Simulation summary

r2SCAN+rVV10 gives fluorinated anatase TiO2(101), with 5.2 terminal F and 5.2 bridging F per nm², after adsorbing 1.7 HF per nm² (1.16 nm² cell) (remark: a rebuilt layer, which a real surface needn't reach) a mean Bader charge (added H bonded to 1 O) of 0.65 e and a mean H-O bond length (added H bonded to 1 O) of 0.970 Å. r2SCAN with HSE06 band edges predicts that bromine on the oxygen site (BrO) in m-hafnia (4e site, 3×Hf + 1×O coordination, d_avg = 2.19 Å, optimal growth limit for incorporation, with μ_Br − μ_Br(elemental) = -1.93 eV and μ_O − μ_O(elemental) = -5.57 eV) (remark: not checked against measurements) has a formation energy with Fermi level at valence band top (charge +2) of -1.27 eV. HISS gives near-interfacial V_N in an amorphous Al₂O₃/Si₃N₄ bilayer, both layers amorphous (layer: amorphous Si₃N₄, distance from interface 2: 1.8 Å, bonded atoms: 3 Si) (remark: one site in one model; the same calculation in HSE06 missed its lab check) an effective correlation energy U (charge +2) of -0.84 eV, an effective correlation energy U (charge +1) of 2.32 eV and an effective correlation energy U (charge 0) of 0.16 eV. HSE06 predicts that niobium on the aluminum site (NbAl) in monoclinic GaAl₇N₈ (#8) (chemically ordered alloy, 4b site, 4 N neighbors, mean bond length 1.89 Å) has a distance from the Nb atom to its nearest neighbour, N (charge +2) of 1.92 Å, a displacement of the Nb atom from the lattice site (charge +2) of 0.05 Å, a distance from the Nb atom to its nearest neighbour, N (charge +1) of 1.97 Å, a displacement of the Nb atom from the lattice site (charge +1) of 0.14 Å, a distance from the Nb atom to its nearest neighbour, N (charge 0) of 2.04 Å and a displacement of the Nb atom from the lattice site (charge 0) of 0.25 Å. r2SCAN gives Pt segregated to the coincidence interface between Mo(001) and TiN(001) (Mo replaced by a solute atom 1.6 Å from the interface, coverage one solute per 0.79 nm², 8 and 9 surface cells matched, relative rotation 45°, TiN strained -0.7% and -0.7%) (remark: not checked against measurements; an idealized interface, with no sites tried inside the TiN) a segregation energy from a substitutional site in bulk Mo (negative if bound) of -1.08 eV. HSE06 on r2SCAN geometries gives an O atom (bonded to 2 In and 1 Zn; to 3 In and 1 Zn without the defect; 3.63 Å from the defect) at interstitial H (charge -1; as a hydroxyl; nearest metals Zn at 2.5 Å, Zn at 2.6 Å, In at 2.7 Å, In at 2.8 Å and In at 3.1 Å) in amorphous In-Ga-Zn oxide (In:Ga:Zn = 1:3:6) (remark: such values missed their lab check; a learned potential made the glass; metals trap two of the electrons, and in HSE06 such forms are almost never as stable as charge +1) a quadrupole coupling C_Q of ¹⁷O of -3.91 MHz. r2SCAN predicts that boundary diffusion of S along the commensurate (coincidence) Ir(111)/3C-SiC(111) interface, Si termination (commensurate 4:3 interface supercell, rotated 30°, SiC strained 1.9%/1.9%) (remark: this method missed its lab check; an idealized interface) has an activation energy including any defect formation (along [-101]) of 2.48 eV, an activation energy including any defect formation (along [1-21]) of 2.48 eV, an activation energy in the easiest direction minus the bulk's of -0.23 eV and an activation energy in the easiest direction minus the bulk's, plus the segregation energy of -1.46 eV. RPBE gives cubic nickel (#225) (under (111)[-1-12] shear, all other stress components relaxed) (remark: the same calculation in PBEsol missed its lab check; in PBEsol an instability sets in before the peak) an ideal shear strength (first peak of the true stress) of 15.2 GPa. r2SCAN gives an As vacancy near the interface of Al2O3 on cation-terminated In0.5Ga0.5As(001) (4.9 Å into the In0.5Ga0.5As from interface 1, the upper cation-terminated (001) face of In0.5Ga0.5As against Al2O3, at a site bonded to 2 Ga + 2 In, Fermi level at the VBM of In0.5Ga0.5As, against grey As) (remark: one site in one model; includes a wider rearrangement of the stack; not checked against measurements) a formation energy (charge +1) of 2.37 eV and a formation energy (charge -2) of 4.25 eV. r2SCAN predicts that an O atom (bonded to 4 In; 3.47 Å from the defect) at an O vacancy with one H 2.1 Å away (charge -1; as H on metal; the missing O was bonded to 3 In; the metals nearest to the vacant site are In at 1.7 Å, In at 1.8 Å, In at 2.2 Å, In at 3.6 Å and In at 3.9 Å) in indium zinc oxide (amorphous, 5 In per 1 Zn) (remark: such values missed their lab check; a learned potential made the glass; the structure isn't a minimum in HSE06; metals trap two of the electrons, and in HSE06 such forms are almost never as stable as charge +1) has a quadrupole coupling C_Q of ¹⁷O of 3.56 MHz and a field-gradient asymmetry η of 0.54. r2SCAN gives a complex of an oxygen vacancy and boron on the silicon site (VO–BSi) in tetragonal hafnium orthosilicate (#141) (q = +1) (remark: such values missed their lab check) an initial-state O 1s binding-energy shift from the perfect crystal (mean over 2 atoms 3.9 Å from the defect's centre, the 2nd highest in value of 3 sorts there) of 0.32 eV, an initial-state O 1s binding-energy shift from the perfect crystal (one atom 3.9 Å from the defect's centre, the highest in value of 3 sorts there) of 0.65 eV, an initial-state O 1s binding-energy shift from the perfect crystal (one atom 4.0 Å from the defect's centre) of 0.35 eV, an initial-state Si 2p binding-energy shift from the perfect crystal (one atom 4.9 Å from the defect's centre) of 0.57 eV and an initial-state O 1s binding-energy shift from the perfect crystal (one atom 5.1 Å from the defect's centre) of 0.76 eV. r2SCAN+rVV10 predicts that polar orthorhombic (Pca21) HfO2 with Gd on 12.5% of the cation sites and compensating vacancies on 3.12% of the O sites (clamped to the polar phase's (001) plane at -2% biaxial strain, in its own lowest orientation, one quasi-random Hf28Gd4O62 cell) (remark: not checked against measurements) has an energy relative to the polar Pca21 film of -24.8 meV per formula unit. PBE0-D3(BJ)/SMD//B3LYP-D4 predicts that the reaction of H₂O₂ with Hf(OH)₂F–OHf(OH)₃ (model compound for HfO₂) in water that cleaves the Hf–O linkage but not the reagent's O–O bond (extra explicit waters: 3, etchant: 1 M, path: new group binds to the metal first) (remark: this method missed its lab check; the change with temperature is unreliable; the metal has fewer neighbors than in many solids, so may react far more easily than its film; the metal may hold too few waters; ωB97M-V's barriers on metals are below measured ones; forms with a further bridge, which can be much lower, were left out) has a log10 of the Eyring rate per bond in s⁻¹ (80 °C, 1 mol/L of etchant) of 4.4. ωB97M-V/C-PCM//B3LYP-D4 gives the aqueous cleavage of the Si-O bond of SiF3-OAl(OH)2(H2O) (a cluster model of a silicate of Al) by OH⁻ (3 further explicit waters, etchant at 1 mol/L, associative path) (remark: this method missed its lab check; includes the metal's uptake of water; the metal may hold too few waters; forms with a further bridge, which can be much lower, were left out) a Gibbs energy of the reactant complex relative to the separated reactants (25 °C) of -88.1 kJ/mol, a Gibbs energy of the first transition state relative to the separated reactants (Si-O forms, 25 °C) of -81.1 kJ/mol, a Gibbs energy of the first intermediate relative to the separated reactants (adduct, 25 °C) of -85.4 kJ/mol, a Gibbs energy of the second transition state relative to the separated reactants (2 H transfers, 25 °C) of -65.7 kJ/mol, a Gibbs energy of the second intermediate relative to the separated reactants (adduct, 25 °C) of -85.0 kJ/mol and a Gibbs energy of the third transition state relative to the separated reactants (H transfer, 25 °C) of -75.4 kJ/mol. r2SCAN on HSE06 geometries predicts that a complex of the oxygen self-interstitial and the oxygen self-interstitial (Oᵢ–Oᵢ) in hexagonal lanthana (#164) (charge -1, spin 1/2, about C1 symmetry, nucleus: La with 7 O at 2.34 to 2.75 Å, 4.83 Å from the atom with the most spin) (remark: this charge is never the stable one) has a net spin on the atom (in its Voronoi cell) of 0.007 electrons. r2SCAN gives vacancy-assisted rhenium migration in hexagonal tantalum diboride (#191) (replacing tantalum, with a tantalum-site vacancy as its partner) a Bader charge of Re (in the lowest state) of 0.52 e, a magnetic moment of Re (in the lowest state) of 0 μB, a relaxation volume (in the lowest state) of -5.2 Å³ and a shortest Re-B distance (in the lowest state) of 2.28 Å. PBEsol on r2SCAN geometries gives K migration by the vacancy mechanism in Cu (Fm-3m) (on Cu's site, paired with a vacancy of Cu) (remark: the same calculation in r2SCAN missed its lab check on differences between solutes) an activation energy of diffusion with equilibrium vacancies of 1.36 eV and an activation energy of diffusion at a fixed vacancy concentration of 0.11 eV. ωB97M-V//r2SCAN+rVV10 predicts that ZrCp(NMe2)3 adsorbed on hydroxylated β-Ga2O3(010), with 5.8 terminal OH and 5.8 bridging OH per nm² (molecular adsorption, coverage 0.73 nm⁻²) (remark: not checked against measurements) has an adsorption energy (negative if bound) of -1.27 eV. HSE06 gives platinum on the zirconium site (PtZr) in HZO (#4) (chemically ordered alloy) (remark: a charge may not be stable) an emission width at 300 K (hole capture at charge -1) of 0.77 eV. r2SCAN gives hexagonal indium(III) phosphide (#186) (B4 structure, fully relaxed (pure) shear in the (0001)[2-1-10] system) (remark: not checked against measurements) an engineering shear strain at the peak stress of 31.5 %. PBEsol on r2SCAN geometries gives amorphous Ru₄₆W₂₈N₂₆ with one added Sn atom (relaxed from the largest voids, site-averaged) (remark: the same calculation in r2SCAN missed its lab check; a learned potential made the glass; other atoms move most in some hops; some hops don't start from their lowest state; some hops end in hardly any well; single hops understate the barrier to diffusion) a barrier of the easiest single hop of 1.66 eV and a solution energy at the easiest hop's saddle (against bulk Sn) of 2.02 eV. HSE06 on r2SCAN+rVV10 geometries predicts that Ce on the Hf sublattice at the 180° domain boundary on (010) in polar orthorhombic Hf₀.₅Zr₀.₅O₂ (Pca2_1, No. 29) (tetragonal motif maintained, polar layers lined up, layer-by-layer cation alternation along the c axis, 0 charge state, defect at x = 0, y = 0, z = 0 of the nonpolar parent cell, 1 defect per 53 Å² of domain wall) (remark: not checked against measurements; the wall slides freely from some places) has a binding energy to the wall (positive if they attract) of 0.219 eV. binary-encounter-Bethe (BEB) theory on G0W0 levels//ωB97X-D3(BJ) gives gaseous GeHF2Cl (name: chlorodifluorogermane) (remark: not checked against measurements) an electron energy at the peak of the ionization cross section of 88 eV. transition-state theory on PBEsol with r2SCAN+rVV10's prefactor gives a single Mg adatom on Pt(111) (remark: the same calculation in r2SCAN+rVV10 missed its lab check on barriers; only a scale, as the barrier is under 3 kT) a rate per path of hopping in the easiest direction (250 °C) of 1.8e+11 s⁻¹ and a rate per path of hopping in the easiest direction (400 °C) of 3.5e+11 s⁻¹. dielectric-dependent range-separated hybrid r2SCAN predicts that OH occupying one S site in an unsupported 1T-phase HfS₂ monolayer (remark: such values missed their lab check) has a transition level above valence band (+1/-1) of 2.35 eV, a transition level below conduction band (+1/-1) of 0.70 eV and a transition level relative to the vacuum level (+1/-1) of -5.14 eV. transition-state theory on HSE06-D3(BJ)//r2SCAN+rVV10 with a ωB97M-V cluster correction predicts that the reaction O-AlEt2* + N2H4 → O-AlEt(NHNH2)* + C2H6 (co-reactant's ligand exchange; following O-H* + AlEt3 → O-AlEt2* + C2H6; the grafted Al is bonded to one O and one OH of the surface) on hydroxylated α-cristobalite SiO₂(101) (single silanols, 4.9 OH/nm²) (simulation cell of area 1.63 nm²) (remark: r2SCAN+rVV10 missed its lab check on barriers) has a log10 of the rate constant of crossing the barrier in s⁻¹ (from the adsorbed state, 100 °C) of 0.4, a log10 of the rate constant of crossing the barrier in s⁻¹ (from the adsorbed state, 200 °C) of 3.0, a log10 of the rate constant of crossing the barrier in s⁻¹ (from the adsorbed state, 300 °C) of 4.6 and a log10 of the rate constant of crossing the barrier in s⁻¹ (from the adsorbed state, 400 °C) of 5.7. HSE06 on r2SCAN geometries predicts that crystalline Si₃Ge (P-4m2) with 7.5×10²⁰ cm⁻³ of Mg impurities at 2.08% Si-site occupancy (ordered alloy, charge-neutral dopants repeated periodically, Si_2Ge_2-coordinated site, cell at the pristine-host r2SCAN lattice, site symmetry mm2 (C2v), spin-orbit omitted) (remark: not checked against measurements; its carriers are neither clearly free nor bound; the valence band edge is ill-defined) has a calculated mean energy of the majority-spin impurity band in the gap (above the valence band edge) of 0.16 eV, a calculated bottom of the majority-spin impurity band in the gap (above the valence band edge) of -0.01 eV, a calculated top of the majority-spin impurity band in the gap (above the valence band edge) of 0.29 eV, a filling of the majority-spin impurity band in the gap of 40 %, a share on Mg of the majority-spin impurity band in the gap of 3 % and a share on Mg's neighbors of the majority-spin impurity band in the gap of 30 %. HSE06 gives nickel on the tin site (NiSn) in rutile stannic oxide (charge -1, spin 3/2, about D2h symmetry, nucleus: Sn with 6 O at 2.04 to 2.09 Å, 3.15 Å from the atom with the most spin, mean of 2 alike) (remark: the ground state is unsure; the isotropic part lacks core polarization) an isotropic ¹¹⁹Sn hyperfine coupling a of 54.6 MHz and an axial ¹¹⁹Sn hyperfine coupling b (A∥ = a + 2b) of -0.88 MHz. HISS predicts that Si dangling bond with three Si back-bonds in the presence of added NH₂, near the HfO₂/Si(001) interface (distance from interface 2 0.7 Å, within Si, underside (001) face adjoining HfO₂) (remark: one site in one model; the site was built around H, so may be tight; a lower structure may be missing; the passivant also bonds to other atoms; its depth differs with its charge; not checked against measurements) has a binding energy (positive if bound) relative to a free NH2 radical (charge 0 before and after) of 4.93 eV, a binding energy (positive if bound) relative to a free NH2 radical (Fermi level at the VBM of Si) of 4.89 eV, a binding energy (positive if bound) relative to a free NH2 radical (Fermi level at mid-gap of Si) of 4.53 eV and a binding energy (positive if bound) relative to a free NH2 radical (Fermi level at the CBM of Si) of 3.82 eV. HSE06 on r2SCAN+rVV10 geometries gives vacancy-compensated Ba-doped Pca2₁ Hf₀.₂₅Zr₀.₇₅O₂, Ba on 3.12% of cation sites and vacancies on 1.56% of O sites (zero external stress, random alloy modelled by one Zr₂₄Hf₇BaO₆₃ SQS) (remark: not checked against measurements) a calculated band gap (counting any defect levels) of 5.31 eV. LAK on r2SCAN+rVV10 geometries gives substitutionally doped 2H-WS₂ (P63/mmc, Se on S, site fraction 6.25%, N_Se = 2.3×10²¹ cm⁻³) (layered bulk, neutral dopants in a periodic supercell, undoped r2SCAN+rVV10 lattice parameters, without SOC) (remark: not checked against measurements) a shift of the valence band edge on doping (aligned at the host's cores) of 0.002 eV, a spectral weight kept by the valence band edge of 100 %, a share of the valence band edge on Se of 1.5 %, a shift of the conduction band edge on doping (aligned at the host's cores) of -0.020 eV, a spectral weight kept by the conduction band edge of 99 % and a share of the conduction band edge on Se of 3.3 %. HSE06 on r2SCAN geometries gives interstitial nickel atom at a 90° Shockley partial dislocation in cubic germanium (#227) (Burgers vector 1/6⟨112⟩, line along ⟨110⟩, glide plane (111), core structure: glide set, with the double-period reconstruction, one defect per 16.1 Å of line) (remark: not checked against measurements; an electronic state is unsure) a most stable charge state (at the core, Fermi level at mid-gap) of 0.00 e and a most stable charge state (in the bulk, Fermi level at mid-gap) of 0.00 e.